triclinic Gd4Hf3O12 (P-1) by r2SCAN shifted to the HSE06 gap → refractive index n for 589 nm light polarised at 42° to the c axis 2.01, 589 nm refractive index along an indicatrix axis inclined at 36° to a 2.03, n (λ = 589 nm, E at 31° to b) 2.05
orthorhombic AgNbO3 (silver niobate) (Cmcm) by r2SCAN shifted to the HSE06 gap → refractive index n_a at 589 nm 2.69, index of refraction along b at a wavelength of 589 nm 2.71, refractive index n in the crystallographic c direction at λ = 589 nm 2.67
triclinic Gd7CoI12 (P1) by r2SCAN+rVV10 shifted to the HSE06 gap → 589 nm refractive index along an indicatrix axis inclined at 28° to a 2.40, refractive index n for 589 nm light polarised at 36° to the c axis 2.43, n (λ = 589 nm, E at 41° to b) 2.52
monoclinic C12H16S2 (Pc) by r2SCAN+rVV10 shifted to the HSE06 gap → 589 nm refractive index along an indicatrix axis inclined at 30° to a 1.64, index of refraction along b at a wavelength of 589 nm 1.83, refractive index n for 589 nm light polarised at 35° to the c axis 1.93
RbGaBr3 (P21/c) by r2SCAN+rVV10 shifted to the HSE06 gap → 589 nm refractive index along an indicatrix axis inclined at 22° to a 1.84, index of refraction along b at a wavelength of 589 nm 1.84, refractive index n for 589 nm light polarised at 11° to the c axis 1.85
monoclinic Ca(BF4)F (C2/c) by r2SCAN shifted to the HSE06 gap → index of refraction along b at a wavelength of 589 nm 1.32, refractive index n for 589 nm light polarised at 30° to the c axis 1.32, 589 nm refractive index along an indicatrix axis inclined at 59° to a 1.35
monoclinic CoMn3(PO4)4 (Pm) by r2SCAN+U shifted to the HSE06 gap → 589 nm refractive index along an indicatrix axis inclined at 27° to a 2.02, index of refraction along b at a wavelength of 589 nm 2.10, refractive index n for 589 nm light polarised at 27° to the c axis 2.12
rhombohedral NiSO3·6H2O (R3) by r2SCAN+U+rVV10 shifted to the HSE06 gap → RI at 589 nm (polarization ⊥ c) 1.57, refractive index n in the crystallographic c direction at λ = 589 nm 1.53 [measured: refractive index = 1.552 (single crystal, at 589 nm, in the basal plane), refractive index = 1.509 (single crystal, at 589 nm, along c)]
sodium trimetaphosphate (NaPO3) by r2SCAN shifted to the HSE06 gap → refractive index n_a at 589 nm 1.52, index of refraction along b at a wavelength of 589 nm 1.51, refractive index n in the crystallographic c direction at λ = 589 nm 1.52 [measured: NaPO3 (amorphous): refractive index = 1.482 (at 589 nm)]
PrFeGe2O7 (P21/c) by r2SCAN+U shifted to the HSE06 gap → 589 nm refractive index along an indicatrix axis inclined at 53° to a 1.89, refractive index n for 589 nm light polarised at 25° to the c axis 1.93, index of refraction along b at a wavelength of 589 nm 2.00
monoclinic CaCN2 (calcium cyanamide) (P21/c) by r2SCAN shifted to the HSE06 gap → index of refraction at 589 nm almost perpendicular to the ab-plane 1.65, index of refraction along b at a wavelength of 589 nm 1.99, 589 nm refractive index along an indicatrix axis inclined at 8° to a 1.99
monoclinic Sr2V3O8 (C2/m) by r2SCAN+U shifted to the HSE06 gap → 589 nm refractive index along an indicatrix axis inclined at 6° to a 1.98, index of refraction along b at a wavelength of 589 nm 2.18, index of refraction at 589 nm almost perpendicular to the ab-plane 2.38
rhombohedral SrGeF6 (strontium hexafluorogermanate) (R-3m) by r2SCAN shifted to the HSE06 gap → RI at 589 nm (polarization ⊥ c) 1.47, refractive index n in the crystallographic c direction at λ = 589 nm 1.49
triclinic Ca4ZrTi3Si4O20 (P-1) by r2SCAN shifted to the HSE06 gap → n (λ = 589 nm, E at 48° to b) 1.88, 589 nm refractive index along an indicatrix axis inclined at 27° to a 1.90, refractive index n for 589 nm light polarised at 25° to the c axis 2.04
orthorhombic CsGdMnS3 (Cmcm) by r2SCAN+rVV10 shifted to the HSE06 gap → refractive index n_a at 589 nm 2.32, index of refraction along b at a wavelength of 589 nm 2.13, refractive index n in the crystallographic c direction at λ = 589 nm 2.35
tetragonal SrCrO3 (strontium chromite) (P4/mbm) by r2SCAN+U shifted to the HSE06 gap → RI at 589 nm (polarization ⊥ c) 2.97, refractive index n in the crystallographic c direction at λ = 589 nm 3.29
Tl2IrF6 (P-3m1) by r2SCAN shifted to the HSE06 gap → RI at 589 nm (polarization ⊥ c) 1.75, refractive index n in the crystallographic c direction at λ = 589 nm 1.86
monoclinic SrUMoO6 (C2/c) by r2SCAN+U shifted to the HSE06 gap → refractive index n for 589 nm light polarised at 8° to the c axis 1.97, index of refraction along b at a wavelength of 589 nm 2.39, refractive index at 589 nm nearly parallel to a* 2.54
wadeite-type K2TiSi3O9 by r2SCAN shifted to the HSE06 gap → RI at 589 nm (polarization ⊥ c) 1.70, refractive index n in the crystallographic c direction at λ = 589 nm 1.75
MnCrV4O12 (P1) by r2SCAN+U shifted to the HSE06 gap → n (λ = 589 nm, E at 35° to b) 2.23, 589 nm refractive index along an indicatrix axis inclined at 37° to a 2.34, refractive index n for 589 nm light polarised at 19° to the c axis 2.57
monoclinic Ba2EuCl7 (P21/c) by r2SCAN+rVV10 shifted to the HSE06 gap → index of refraction at 589 nm almost perpendicular to the ab-plane 1.17, index of refraction along b at a wavelength of 589 nm 1.50, 589 nm refractive index along an indicatrix axis inclined at 7° to a 2.14
orthorhombic V2O5 (vanadium pentoxide) (Pnma) by r2SCAN+rVV10 shifted to the HSE06 gap → refractive index n_a at 589 nm 2.39, index of refraction along b at a wavelength of 589 nm 2.26, refractive index n in the crystallographic c direction at λ = 589 nm 2.29 [measured: V2O5 (Pmmn): refractive index = 2.42]
Hg2SiTe4 (I-4) by r2SCAN+rVV10 shifted to the HSE06 gap → RI at 589 nm (polarization ⊥ c) 4.39, refractive index n in the crystallographic c direction at λ = 589 nm 4.08
rhombohedral Na6TlF12 (R-3) by r2SCAN shifted to the HSE06 gap → RI at 589 nm (polarization ⊥ c) 1.52, refractive index n in the crystallographic c direction at λ = 589 nm 1.46